{"compound": "CoAl3", "space_group": "P-3m1", "system": "(11-20) surface, 8.4 Å film", "method": "EAM (force field)", "surface energy [J/m²]": 1.92}
{"compound": "palladium nickel nitride Pd2Ni6N", "space_group": "Fm-3m", "system": "(111) face, film thickness 8.4 Å", "method": "r²SCAN+rVV10", "surface energy [J/m²]": 2.25}
{"compound": "BaZnAl3", "space_group": "I-4m2", "system": "(100) surface, 8.9 Å film", "method": "r²SCAN", "surface energy [J/m²]": 0.86}
{"compound": "intermetallic MgZrPdAg (110)", "space_group": "F-43m", "system": "film thickness 13.9 Å", "method": "r²SCAN", "surface energy [J/m²]": 1.30}
{"compound": "AgCuGa4", "space_group": "P4/mmm", "system": "(101) surface, 6.8 Å film", "method": "r²SCAN+rVV10", "remark": "doubtful: it includes the strain energy of another functional's geometry", "surface energy [J/m²]": 1.02}
{"compound": "intermetallic BaMn2Bi2 (100)", "space_group": "I4/mmm", "system": "film thickness 9.1 Å", "method": "MACE-MPA-0 (machine-learned potential)", "remark": "not the ground state", "surface energy [J/m²]": 0.49}
{"compound": "BiF3", "space_group": "P-3c1", "system": "(0001) surface, 3.6 Å film", "method": "SevenNet-0 (machine-learned potential)", "surface energy [J/m²]": 0.30}
{"compound": "intermetallic MoCu (110)", "space_group": "P4/mmm", "system": "film thickness 5.4 Å", "method": "optB86b-vdW", "remark": "doubtful: it includes the strain energy of another functional's geometry", "surface energy [J/m²]": 2.88}
{"compound": "Mg2GaGe", "space_group": "P21/m", "system": "(010) surface, 6.0 Å film", "method": "SOGGA", "remark": "doubtful: it includes the strain energy of another functional's geometry", "surface energy [J/m²]": 0.91}
{"compound": "intermetallic Zr5In3 (110)", "space_group": "Fmmm", "system": "film thickness 7.6 Å", "method": "r²SCAN+rVV10", "remark": "doubtful: it includes the strain energy of another functional's geometry", "surface energy [J/m²]": 1.63}
{"compound": "ordered PbSe0.75Te0.25 (110)", "space_group": "P4/mmm", "system": "film thickness 12.4 Å", "method": "HSE06", "surface energy [J/m²]": 0.13}
{"compound": "TiRh5Zn2", "space_group": "I4/mmm", "system": "(100) surface, 9.8 Å film", "method": "PBEsol", "surface energy [J/m²]": 2.39}